Within DFT (r2SCAN), Sr$_3$Zn$_8$In$_3$ (No. 71) is found to have a width of hyperbolic range of 0.00 eV and a mean interband ε2 from 800 to 2500 nm of 51.